DFT results

crystal & symmetry & case & theory & remark & result \\
\hline
In-doped rocksalt Ga$_{0.75}$Sc$_{0.25}$N with 16.7% of the cation sites substituted & - & stress-free, Ga$_{28}$Sc$_{12}$In$_{8}$N$_{48}$ SQS supercell, one configuration & DFT (LDA) & not checked against measurements & lattice constant a 4.332 Å \\
zinc blende AlN with Zn on 8.33% of the cation sites and Si on 8.33% of the cation sites & - & stress-free, one quasi-random Al40Zn4Si4N48 cell & DFT (LDA) & not checked against measurements & lattice constant a 4.339 Å \\
Pca2₁ ZrO$_{2}$ with In on 12.5% and Ta on 12.5% of the cation sites & - & stress-free, Zr$_{24}$In$_{4}$Ta$_{4}$O$_{64}$ SQS supercell, one configuration & DFT-r2SCAN & not checked against measurements & lattice constant a 5.289 Å; lattice constant b 5.053 Å; unit-cell dimension along the c axis 5.093 Å \\
ZrIr3B4 & P63/m & - & DFT-r2SCAN & - & a 7.586 Å; length of lattice vector c 3.528 Å \\
wurtzite GaN with Ca on 12.5% of the cation sites and Si on 12.5% of the cation sites & - & stress-free, one quasi-random Ga36Ca6Si6N48 cell & DFT-PBEsol & not checked against measurements & lattice constant a 3.225 Å; unit-cell dimension along the c axis 5.211 Å \\
Hf-substituted perovskite SrTiO$_{3}$ (3 Hf on Ti sites per 8 formula units) & - & one special quasirandom structure, stress-free, space group P1, pseudo-cubic axes ordered a ≤ b ≤ c & DFT (LDA) & not checked against measurements & a 3.916 Å; lattice parameter b 3.918 Å; length of lattice vector c 3.944 Å; volume per f.u. 60.51 Å³; mean interoctahedral B–X–B bond angle 164.0 °; largest deviation of α, β or γ from 90° 0.2 ° \\
CaHfO$_{3}$ in its perovskite form & - & orthorhombic Pnma film, (001) epitaxy, isotropic in-plane strain 0%, pseudocubic axes b ≥ a & DFT-PBEsol & not checked against measurements; functionals give different space groups & a 3.974 Å; lattice parameter b 3.974 Å; length of lattice vector c 3.978 Å; volume per f.u. 62.79 Å³; mean interoctahedral B–X–B bond angle 145.8 °; largest deviation of α, β or γ from 90° 1.9 ° \\
Mg-Si co-doped wurtzite Al$_{0.75}$Sc$_{0.25}$N with 8.33% Mg and 8.33% Si on the cation sites & - & stress-free, Al$_{28}$Sc$_{12}$Si$_{4}$Mg$_{4}$N$_{48}$ SQS supercell, one configuration & DFT-HSE06 & not checked against measurements & lattice constant a 3.231 Å; unit-cell dimension along the c axis 4.986 Å \\
HfO$_{2}$ in the polar orthorhombic Pca2_1 structure with La replacing 6.25% of the cations and O vacancies on 1.56% (compensating) and 3.12% (uncompensated) of the O sites & - & stress-free, Hf$_{30}$La$_{2}$O$_{61}$ SQS supercell, one configuration & DFT-PBEsol & not checked against measurements & lattice constant a 5.247 Å; lattice constant b 5.032 Å; unit-cell dimension along the c axis 5.074 Å \\
layered hexagonal (held flat) AlN with Be on 6.25% of the cation sites and compensating vacancies on 2.08% of the N sites & - & stress-free, one quasi-random Al45Be3N47 cell & DFT-r2SCAN & not checked against measurements & lattice constant a 3.280 Å; unit-cell dimension along the c axis 4.143 Å \\
Zr-substituted perovskite SrTiO$_{3}$ (1 Zr on Ti sites per 4 formula units) & - & (001) layer biaxially strained by +3%, P1 space group, pseudocubic a axis no longer than b & r2SCAN+rVV10 & not checked against measurements; for one orientation of the dopants; its symmetry isn't settled & a 4.071 Å; lattice parameter b 4.071 Å; length of lattice vector c 3.864 Å; volume per f.u. 64.06 Å³; mean interoctahedral B–X–B bond angle 164.7 °; largest deviation of α, β or γ from 90° 0.1 ° \\
layered hexagonal GaN doped with 25 cat% Sc, held flat & - & on a wurtzite-phase (0001) template at +1% epitaxial strain, single quasirandom Ga$_{36}$Sc$_{12}$N$_{48}$ supercell & DFT (LDA) & not checked against measurements & lattice constant a 3.271 Å; unit-cell dimension along the c axis 4.744 Å \\